DFT results

| compound | symmetry | system | functional | RI at 589 nm (incl. excitons) | measured |
|---|---|---|---|---|---|
| cubic calcium metasilicate perovskite | Pm-3m, #221 | -1% uniaxial strain along [001] | HSE06+BSE | 1.965 | unstrained CaSiO3 (phase not stated): refractive index 1.62 |
| Pb2AlTaO6 | Fm-3m | - | G0W0+BSE | 2.745 | - |